Calculated properties

Task: estimate the r2SCAN result for a neutral Ag-on-Hf antisite in HfPt6Ag (P4/mmm) (32-atom cell).
Answer: density of electronic states g(E) within roughly 0.4 eV on either side of the Fermi level 0.797 states/eV per atom

Q: What does HSE12s give for a (10-10)-oriented surface of Y2Co3Ge (P6_3/mmc, No. 194) (4.5 Å thin film)?
A: The density of electronic states g(E) within roughly 0.2 eV on either side of the Fermi level is 0.472 states/eV per atom and the largest local spin magnetic moment μ_spin is 2.156 Bohr magnetons.

Q: What does PBEsol+SOC give for MnAl (I4_1/amd, No. 141)?
A: The calculated VBM–CBM gap is 0.00 eV.

Task: estimate the r2SCAN+SOC result for Ca2LaYIr2Zn2 (C2).
Answer: density of electronic states g(E) within roughly 0.4 eV on either side of the Fermi level 0.610 states/eV per atom